Computed values

HSE06 on r2SCAN geometries predicts that an O atom (neighbours Zn at 1.90 Å (which has 3 O), Zn at 1.96 Å (4 O), In at 2.06 Å (3 O); 4.19 Å from the defect) at an O vacancy holding one H (charge 0; as H on metal; the missing O was bonded to 2 In and 1 Zn; nearest metals Zn at 1.7 Å, In at 2.3 Å, In at 2.4 Å, Ga at 3.2 Å and Ga at 3.7 Å) in low-density a-InGaZnO4 model with ρ = 4.75 g·cm⁻³ (remark: a learned potential made the glass; this form is never the stable one in HSE06) has a local s spin magnetization inside the PAW sphere of 0.010 electrons and a l = 1 projected spin population in the atom's PAW augmentation sphere of 0.088 electrons.